DFT results

1. amorphous InGaZnO4 of low density (5.24 g/cm³), Zn atom (neighbours O at 1.88, 1.88 and 2.07 Å; H at 1.64 Å; nearest metal Zn at 2.78 Å; 1.64 Å from the defect) at an O vacancy holding two H (charge +1; as two H on metals; the missing O was bonded to 2 Ga and 2 Zn; nearest metals Ga at 1.8 Å, Zn at 2.1 Å, Ga at 2.7 Å, Zn at 3.0 Å and Zn at 3.6 Å): r2SCAN meta-GGA (remark: a learned potential made the glass; the structure isn't a minimum in HSE06; this form is never the stable one in HSE06) net s spin on the atom (in its PAW sphere) -0.010 electrons, net p spin on the atom (in its PAW sphere) 0.030 electrons, net d spin on the atom (in its PAW sphere) 0.096 electrons
2. amorphous In-Ga-Zn oxide (In:Ga:Zn = 5:1:6), In atom (neighbours O at 2.14, 2.14, 2.15, 2.18, 2.20 and 2.36 Å; nearest metal Zn at 2.99 Å; 4.17 Å from the defect) at an O vacancy holding two H (charge +1; as two H on metals; the missing O was bonded to 2 In and 1 Ga; nearest metals Ga at 1.7 Å, In at 2.1 Å, Zn at 3.1 Å, In at 3.3 Å and Zn at 3.3 Å): r2SCAN meta-GGA (remark: a learned potential made the glass; the structure isn't a minimum in HSE06; this form is never the stable one in HSE06) net s spin on the atom (in its PAW sphere) -0.001 electrons, net p spin on the atom (in its PAW sphere) 0.001 electrons, net d spin on the atom (in its PAW sphere) 0.001 electrons
3. non-crystalline Ga₂O₃, O atom (neighbours Ga at 1.89 Å (which has 3 O), Ga at 1.91 Å (5 O), Ga at 2.22 Å (5 O), Ga at 2.32 Å (5 O); 3.08 Å from the defect) at an O vacancy holding one H (charge 0; as H on metal; the missing O was bonded to 3 Ga; nearest metals Ga at 1.7 Å, Ga at 1.8 Å, Ga at 2.1 Å, Ga at 3.4 Å and Ga at 3.4 Å): LAK on r2SCAN geometries (remark: a learned potential made the glass; this form is never the stable one in HSE06) net s spin on the atom (in its PAW sphere) 0.005 electrons, net p spin on the atom (in its PAW sphere) 0.072 electrons
4. a-Ga-Zn-O (cation ratio Ga:Zn = 1:1), H atom (neighbours Zn at 1.72 Å (which has 5 O), Zn at 1.81 Å (4 O); nearest O at 2.49 and 2.53 Å) with the most spin in its sphere at interstitial H (charge 0; as H on metal; nearest metals Zn at 1.7 Å, Zn at 1.8 Å, Ga at 3.2 Å, Ga at 3.3 Å and Ga at 3.3 Å): r2SCAN meta-GGA (remark: a learned potential made the glass; the structure isn't a minimum in HSE06; this form is never the stable one in HSE06) net s spin on the atom (in its PAW sphere) 0.186 electrons
5. amorphous Ga-Zn oxide (Ga:Zn = 1:2), Zn atom (neighbours O at 1.84, 1.85 and 1.94 Å; nearest metal Zn at 2.74 Å; 2.49 Å from the defect) at an O vacancy (charge +1; the missing O was bonded to 1 Ga and 2 Zn; nearest metals Zn at 1.7 Å, Ga at 1.9 Å, Zn at 2.5 Å, Zn at 3.4 Å and Zn at 3.4 Å): LAK on r2SCAN geometries (remark: a learned potential made the glass; this form is never the stable one in HSE06) net s spin on the atom (in its PAW sphere) -0.002 electrons, net p spin on the atom (in its PAW sphere) -0.001 electrons, net d spin on the atom (in its PAW sphere) 0.005 electrons
6. amorphous phase of In-Ga-Zn-O with 1:3:6 cation stoichiometry, In atom (neighbours O at 2.11, 2.13, 2.14, 2.15 and 2.24 Å; nearest metal Zn at 3.23 Å; 5.23 Å from the defect) at an O vacancy (charge +1; the missing O was bonded to 2 Ga and 2 Zn; nearest metals Ga at 1.9 Å, Zn at 2.4 Å, Zn at 2.4 Å, Ga at 2.7 Å and Ga at 3.5 Å): LAK on r2SCAN geometries (remark: a learned potential made the glass; this form is never the stable one in HSE06) net s spin on the atom (in its PAW sphere) 0.001 electrons, net p spin on the atom (in its PAW sphere) 0.000 electrons, net d spin on the atom (in its PAW sphere) 0.000 electrons
7. amorphous phase of In-Ga-Zn-O with 4:1:1 cation stoichiometry, In atom (neighbours O at 2.06, 2.07, 2.12 and 2.22 Å; nearest metal Ga at 2.98 Å; 1.81 Å from the defect) with the most spin in its sphere at an O vacancy (charge +1; the missing O was bonded to 4 In; nearest metals In at 1.8 Å, In at 2.1 Å, In at 2.2 Å, In at 2.6 Å and In at 3.6 Å): LAK on r2SCAN geometries (remark: a learned potential made the glass; this form is never the stable one in HSE06) net s spin on the atom (in its PAW sphere) 0.066 electrons, net p spin on the atom (in its PAW sphere) 0.065 electrons, net d spin on the atom (in its PAW sphere) 0.008 electrons
8. amorphous phase of In-Ga-Zn-O with 3:2:1 cation stoichiometry, O atom (neighbours Ga at 1.84 Å (which has 3 O), Ga at 1.92 Å (4 O), In at 2.12 Å (6 O); 2.73 Å from the defect) at an O vacancy (charge +1; the missing O was bonded to 3 In and 1 Ga; nearest metals Ga at 1.8 Å, In at 2.3 Å, In at 2.6 Å, In at 2.7 Å and In at 3.7 Å): HSE06 on r2SCAN geometries (remark: a learned potential made the glass; this form is never the stable one in HSE06) net s spin on the atom (in its PAW sphere) 0.008 electrons, net p spin on the atom (in its PAW sphere) 0.044 electrons
9. amorphous phase of In-Ga-Zn-O with 2:3:1 cation stoichiometry, O atom (neighbours Zn at 1.98 Å (which has 4 O), In at 2.01 Å (3 O), In at 2.11 Å (5 O); 3.01 Å from the defect) at an O vacancy (charge +1; the missing O was bonded to 3 In; nearest metals In at 1.7 Å, In at 2.2 Å, In at 2.3 Å, Ga at 3.1 Å and Zn at 3.4 Å): r2SCAN meta-GGA (remark: a learned potential made the glass; this form is never the stable one in HSE06) net s spin on the atom (in its PAW sphere) 0.005 electrons, net p spin on the atom (in its PAW sphere) 0.041 electrons
10. amorphous In-Ga-Zn oxide (In:Ga:Zn = 1:1:2), O atom (neighbours Zn at 1.94 Å (which has 3 O), Ga at 1.97 Å (4 O), Zn at 2.00 Å (4 O), Zn at 2.06 Å (4 O); 2.47 Å from the defect) at an O vacancy (charge +1; the missing O was bonded to 2 In and 2 Zn; nearest metals Zn at 1.8 Å, In at 2.2 Å, In at 2.5 Å, Zn at 2.6 Å and Ga at 3.3 Å): HSE06 on r2SCAN geometries (remark: a learned potential made the glass; this form is never the stable one in HSE06) net s spin on the atom (in its PAW sphere) 0.006 electrons, net p spin on the atom (in its PAW sphere) 0.029 electrons
11. amorphous phase of In-Ga-Zn-O with 1:2:1 cation stoichiometry, O atom (neighbours Ga at 2.02 Å (which has 5 O), Zn at 2.05 Å (4 O), In at 2.14 Å (6 O), Zn at 2.15 Å (5 O); 2.64 Å from the defect) at interstitial H (charge 0; as H on metal; nearest metals Zn at 1.8 Å, Ga at 2.2 Å, In at 3.2 Å, In at 3.3 Å and Ga at 3.3 Å): HSE06 on r2SCAN geometries (remark: a learned potential made the glass; the structure isn't a minimum in HSE06; this form is never the stable one in HSE06) net s spin on the atom (in its PAW sphere) 0.002 electrons, net p spin on the atom (in its PAW sphere) 0.057 electrons
12. a-In-Ga-O (cation ratio In:Ga = 1:1), In atom (neighbours O at 2.01, 2.11, 2.12, 2.20 and 2.57 Å; H at 2.21 Å; nearest metal In at 3.36 Å; 2.21 Å from the defect) at an O vacancy holding two H (charge +1; as H2; the missing O was bonded to 3 Ga; nearest metals Ga at 1.8 Å, Ga at 2.2 Å, Ga at 2.3 Å, Ga at 3.3 Å and In at 3.4 Å): r2SCAN meta-GGA (remark: a learned potential made the glass; it may ionize in a larger cell; this form is never the stable one in HSE06) net s spin on the atom (in its PAW sphere) 0.041 electrons, net p spin on the atom (in its PAW sphere) 0.029 electrons, net d spin on the atom (in its PAW sphere) 0.008 electrons